InMg<sub>2</sub>AgTe<sub>4</sub> in I-42m by r²SCAN => lattice thermal conductivity along a at 300 K by the Boltzmann equation in r2SCAN 2.86 W/(m K), lattice thermal conductivity along b at 300 K by the Boltzmann equation in r2SCAN 2.86 W/(m K), lattice thermal conductivity along c at 300 K by the Boltzmann equation in r2SCAN 2.68 W/(m K), free path beyond which half of the heat is carried at 300 K by the Boltzmann equation in r2SCAN 96.7 nm, mean lattice thermal conductivity with one isotope of each element at 300 K by the Boltzmann equation in r2SCAN 2.84 W/(m K), share of the heat-carrying phonons' scattering that is by four-phonon collisions at 300 K by the Boltzmann equation in r2SCAN 27.4 %
MoRbSbO<sub>6</sub> in Ima2 by r²SCAN => lattice thermal conductivity along a at 300 K by the Boltzmann equation in r2SCAN 2.43 W/(m K), lattice thermal conductivity along b at 300 K by the Boltzmann equation in r2SCAN 1.96 W/(m K), lattice thermal conductivity along c at 300 K by the Boltzmann equation in r2SCAN 1.71 W/(m K), free path beyond which half of the heat is carried at 300 K by the Boltzmann equation in r2SCAN 3.7 nm, mean lattice thermal conductivity with one isotope of each element at 300 K by the Boltzmann equation in r2SCAN 2.04 W/(m K), share of the heat-carrying phonons' scattering that is by four-phonon collisions at 300 K by the Boltzmann equation in r2SCAN 11.8 %
Be2C in Fm-3m by r²SCAN => lattice thermal conductivity along a at 300 K by the Boltzmann equation in r2SCAN 108.93 W/(m K), lattice thermal conductivity along b at 300 K by the Boltzmann equation in r2SCAN 108.93 W/(m K), lattice thermal conductivity along c at 300 K by the Boltzmann equation in r2SCAN 108.93 W/(m K), free path beyond which half of the heat is carried at 300 K by the Boltzmann equation in r2SCAN 61.0 nm, mean lattice thermal conductivity with one isotope of each element at 300 K by the Boltzmann equation in r2SCAN 110.02 W/(m K), share of the heat-carrying phonons' scattering that is by four-phonon collisions at 300 K by the Boltzmann equation in r2SCAN 8.0 % [measured: thermal conductivity 21 W/(m K) (CaF2 type), thermal conductivity 21 W/(m K) (cubic, 293 K)]
Cu<sub>2</sub>SiSe<sub>2</sub>S in Cmc2<sub>1</sub> by r²SCAN => lattice thermal conductivity along a at 300 K by the Boltzmann equation in r2SCAN 3.99 W/(m K), lattice thermal conductivity along b at 300 K by the Boltzmann equation in r2SCAN 3.99 W/(m K), lattice thermal conductivity along c at 300 K by the Boltzmann equation in r2SCAN 4.71 W/(m K), free path beyond which half of the heat is carried at 300 K by the Boltzmann equation in r2SCAN 198.4 nm, mean lattice thermal conductivity with one isotope of each element at 300 K by the Boltzmann equation in r2SCAN 4.27 W/(m K), share of the heat-carrying phonons' scattering that is by four-phonon collisions in r2SCAN at 300 K 13.09 %
CuHgSI in Pna21 by r²SCAN => lattice thermal conductivity along a at 300 K by the Boltzmann equation in r2SCAN 0.41 W/(m K), lattice thermal conductivity along b at 300 K by the Boltzmann equation in r2SCAN 0.30 W/(m K), lattice thermal conductivity along c at 300 K by the Boltzmann equation in r2SCAN 0.43 W/(m K), free path beyond which half of the heat is carried at 300 K by the Boltzmann equation in r2SCAN 10.1 nm, mean lattice thermal conductivity with one isotope of each element at 300 K by the Boltzmann equation in r2SCAN 0.38 W/(m K), share of the heat-carrying phonons' scattering that is by four-phonon collisions at 300 K by the Boltzmann equation in r2SCAN 31.7 %
ZnBeSe2 in I-42d by r²SCAN => lattice thermal conductivity along a at 300 K by the Boltzmann equation in r2SCAN 17.78 W/(m K), lattice thermal conductivity along b at 300 K by the Boltzmann equation in r2SCAN 17.78 W/(m K), lattice thermal conductivity along c at 300 K by the Boltzmann equation in r2SCAN 18.13 W/(m K), free path beyond which half of the heat is carried at 300 K by the Boltzmann equation in r2SCAN 171.1 nm, mean lattice thermal conductivity with one isotope of each element at 300 K by the Boltzmann equation in r2SCAN 19.16 W/(m K), share of the heat-carrying phonons' scattering that is by four-phonon collisions at 300 K by the Boltzmann equation in r2SCAN 7.5 %
Rb6MgCl8 in Fm-3m by r²SCAN => lattice thermal conductivity along a at 300 K by the Boltzmann equation in r2SCAN 0.90 W/(m K), lattice thermal conductivity along b at 300 K by the Boltzmann equation in r2SCAN 0.90 W/(m K), lattice thermal conductivity along c at 300 K by the Boltzmann equation in r2SCAN 0.90 W/(m K), free path beyond which half of the heat is carried at 300 K by the Boltzmann equation in r2SCAN 14.1 nm, mean lattice thermal conductivity with one isotope of each element at 300 K by the Boltzmann equation in r2SCAN 0.90 W/(m K), share of the heat-carrying phonons' scattering that is by four-phonon collisions at 300 K by the Boltzmann equation in r2SCAN 14.3 %
tricalcium diantimonide in Ia-3 by r²SCAN => lattice thermal conductivity along a at 300 K by the Boltzmann equation in r2SCAN 2.34 W/(m K), lattice thermal conductivity along b at 300 K by the Boltzmann equation in r2SCAN 2.34 W/(m K), lattice thermal conductivity along c at 300 K by the Boltzmann equation in r2SCAN 2.34 W/(m K), free path beyond which half of the heat is carried at 300 K by the Boltzmann equation in r2SCAN 72.4 nm, mean lattice thermal conductivity with one isotope of each element at 300 K by the Boltzmann equation in r2SCAN 2.36 W/(m K), share of the heat-carrying phonons' scattering that is by four-phonon collisions at 300 K by the Boltzmann equation in r2SCAN 4.0 %
Ta<sub>2</sub>CaN<sub>4</sub> in Ama2 by r²SCAN => lattice thermal conductivity along a at 300 K by the Boltzmann equation in r2SCAN 6.95 W/(m K), lattice thermal conductivity along b at 300 K by the Boltzmann equation in r2SCAN 6.95 W/(m K), lattice thermal conductivity along c at 300 K by the Boltzmann equation in r2SCAN 16.67 W/(m K), free path beyond which half of the heat is carried at 300 K by the Boltzmann equation in r2SCAN 28.7 nm, mean lattice thermal conductivity with one isotope of each element at 300 K by the Boltzmann equation in r2SCAN 10.26 W/(m K), share of the heat-carrying phonons' scattering that is by four-phonon collisions at 300 K by the Boltzmann equation in r2SCAN 5.1 %
tungsten sulfide selenide in P-3m1 by r2SCAN+D4 => lattice thermal conductivity along a at 300 K by the Boltzmann equation in r2SCAN 81.66 W/(m K), lattice thermal conductivity along b at 300 K by the Boltzmann equation in r2SCAN 81.66 W/(m K), lattice thermal conductivity along c at 300 K by the Boltzmann equation in r2SCAN 1.86 W/(m K), share of the heat-carrying phonons' scattering that is by four-phonon collisions at 300 K by the Boltzmann equation in r2SCAN 2.0 %, free path beyond which half of the heat is carried at 300 K by the Boltzmann equation in r2SCAN 199.5 nm, mean lattice thermal conductivity with one isotope of each element at 300 K by the Boltzmann equation in r2SCAN 59.42 W/(m K)
CrAg<sub>2</sub>O<sub>2</sub> in P-3m1 by r²SCAN (remark: without scattering by electrons or spins; metallic, and in good metals electrons carry most of the heat; the lattice part leaves out scattering by electrons, so may be too high) => lattice thermal conductivity along a at 300 K by the Boltzmann equation in r2SCAN 18.74 W/(m K), lattice thermal conductivity along b at 300 K by the Boltzmann equation in r2SCAN 18.74 W/(m K), lattice thermal conductivity along c at 300 K by the Boltzmann equation in r2SCAN 3.80 W/(m K), mean lattice thermal conductivity with one isotope of each element at 300 K by the Boltzmann equation in r2SCAN 13.91 W/(m K), lattice thermal conductivity in its best direction at 300 K by the Boltzmann equation in r2SCAN 18.74 W/(m K)
monoclinic hafnium(IV) oxide by r²SCAN => lattice thermal conductivity along a at 300 K by the Boltzmann equation in r2SCAN 12.27 W/(m K), lattice thermal conductivity along b at 300 K by the Boltzmann equation in r2SCAN 13.83 W/(m K), lattice thermal conductivity along c at 300 K by the Boltzmann equation in r2SCAN 10.59 W/(m K), free path beyond which half of the heat is carried at 300 K by the Boltzmann equation in r2SCAN 38.3 nm, mean lattice thermal conductivity with one isotope of each element at 300 K by the Boltzmann equation in r2SCAN 12.38 W/(m K), share of the heat-carrying phonons' scattering that is by four-phonon collisions at 300 K by the Boltzmann equation in r2SCAN 3.0 % [measured: thermal conductivity 1.14 W/(m K) (monoclinic)]
Al<sub>5</sub>As<sub>3</sub>Se<sub>3</sub> in Pmm2 by r2SCAN+rVV10 => lattice thermal conductivity along a at 300 K by the Boltzmann equation in r2SCAN 23.86 W/(m K), lattice thermal conductivity along b at 300 K by the Boltzmann equation in r2SCAN 9.78 W/(m K), lattice thermal conductivity along c at 300 K by the Boltzmann equation in r2SCAN 13.16 W/(m K), free path beyond which half of the heat is carried at 300 K by the Boltzmann equation in r2SCAN 90.6 nm, mean lattice thermal conductivity with one isotope of each element at 300 K by the Boltzmann equation in r2SCAN 16.52 W/(m K), share of the heat-carrying phonons' scattering that is by four-phonon collisions at 300 K by the Boltzmann equation in r2SCAN 13.2 %
HfTeSe<sub>4</sub> in P2/m by r2SCAN+rVV10 => lattice thermal conductivity along a at 300 K by the Boltzmann equation in r2SCAN 1.37 W/(m K), lattice thermal conductivity along b at 300 K by the Boltzmann equation in r2SCAN 6.05 W/(m K), lattice thermal conductivity along c at 300 K by the Boltzmann equation in r2SCAN 5.85 W/(m K), free path beyond which half of the heat is carried at 300 K by the Boltzmann equation in r2SCAN 66.1 nm, mean lattice thermal conductivity with one isotope of each element at 300 K by the Boltzmann equation in r2SCAN 4.45 W/(m K), share of the heat-carrying phonons' scattering that is by four-phonon collisions at 300 K by the Boltzmann equation in r2SCAN 8.9 %
La<sub>2</sub>PbS<sub>4</sub> in I-42d by r²SCAN => lattice thermal conductivity along a at 300 K by the Boltzmann equation in r2SCAN 0.83 W/(m K), lattice thermal conductivity along b at 300 K by the Boltzmann equation in r2SCAN 0.83 W/(m K), lattice thermal conductivity along c at 300 K by the Boltzmann equation in r2SCAN 0.78 W/(m K), free path beyond which half of the heat is carried at 300 K by the Boltzmann equation in r2SCAN 4.2 nm, mean lattice thermal conductivity with one isotope of each element at 300 K by the Boltzmann equation in r2SCAN 0.81 W/(m K), share of the heat-carrying phonons' scattering that is by four-phonon collisions at 300 K by the Boltzmann equation in r2SCAN 21.0 %
tetragonal silicon(IV) sulfide by r²SCAN => lattice thermal conductivity along a at 300 K by the Boltzmann equation in r2SCAN 13.50 W/(m K), lattice thermal conductivity along b at 300 K by the Boltzmann equation in r2SCAN 13.50 W/(m K), lattice thermal conductivity along c at 300 K by the Boltzmann equation in r2SCAN 16.58 W/(m K), free path beyond which half of the heat is carried at 300 K by the Boltzmann equation in r2SCAN 45.9 nm, mean lattice thermal conductivity with one isotope of each element at 300 K by the Boltzmann equation in r2SCAN 14.80 W/(m K), share of the heat-carrying phonons' scattering that is by four-phonon collisions at 300 K by the Boltzmann equation in r2SCAN 9.9 %